Calculations on a Nb3Cr(110) slab in Fm-3m (11.2 Å thin film) with MACE-MPA-0 (machine-learned potential) yield a surface energy γ of 2.14 J m⁻².
With HSE06, we obtain for the (11-20) surface of Al5P2AsSb2 in R3m (8.2 Å film) a surface energy γ of 0.64 J m⁻².
With MACE-MPA-0 (machine-learned potential), we obtain for Ni3AuBi8 in R-3 a G_H of 20.10 GPa, a Young's modulus (Voigt–Reuss–Hill average) of 54.39 GPa, an elastic constant C11 of 90.15 GPa, an elastic constant C12 of 47.36 GPa, an elastic constant C13 of 49.80 GPa and an elastic constant C33 of 80.00 GPa.
With HSE06, we obtain for Ge on the Ni site in 2H-barium nickelate (substitution level 1/6) (remark: doubtful) a ΔE_sub of -2.50 eV.
Calculations on Y on the La site (8-fold site) in lanthanum oxyorthosilicate (La2SiO5) in P21/c (substitution level 1/8) with HSE06 yield a ΔE_sub of 0.17 eV.
With PBEsol, we obtain for the neutral Ca vacancy in Ca2LaAgF8 in I4/mmm (24-atom supercell, elemental reference states) an energy of formation of 9.99 eV.
With r2SCAN, we obtain for Cs2Li4AsSb in Pmm2 a theoretical max. energy gap near E_F of 1.060 eV and a theoretical HOMO-LUMO energy gap ΔE_HL of 1.060 eV.
Calculations on ordered ZnSe0.25Te0.75 in Pmm2 with HSE06 yield a theoretical max. energy gap near E_F of 1.925 eV and a theoretical HOMO-LUMO energy gap ΔE_HL of 1.925 eV.
Calculations on a ScFeSi(100) slab in P4/nmm (11.7 Å thin film) with PBEsol yield a workfunction of 4.09 eV.
Calculations on CaRuRhC2 in I-4m2 with r²SCAN+SOC yield a DOS within ~0.2 eV of E_F of 0.328 states/eV per atom.
Calculations on Cd on the Zn site (site 2 of 4) in BeZn7Te8 in Amm2 (substitution level 1/14) with r²SCAN+SOC yield a theoretical max. energy gap near E_F of 1.680 eV and a theoretical HOMO-LUMO energy gap ΔE_HL of 1.680 eV.
Calculations on a neutral O interstitial in Zr8C4O in P-4m2 (26-atom cell, from the pure elements) with PBEsol yield an energy of formation of -5.87 eV.
Calculations on the neutral S vacancy in neptunium monosulfide (NpS) in Pm-3m (32-atom simulation cell) with PBEsol yield an average nearest-neighbor outward relaxation at the defect site of 0.004 Å and a largest host-atom relaxation distance of 0.066 Å.
Calculations on HfIrSb in P-42m with LDA yield a ΔE_f of -0.67 eV/atom.
Calculations on IrRh4 in R-3m with r2SCAN yield a DOS within ~0.2 eV of E_F of 1.189 states/eV per atom.
Calculations on a neutral H interstitial in Al3BN2P2 in P3m1 (32-atom cell, from the pure elements) with vdW-DF-cx (remark: doubtful: it includes the strain energy of another functional's geometry) yield an energy of formation of 0.30 eV.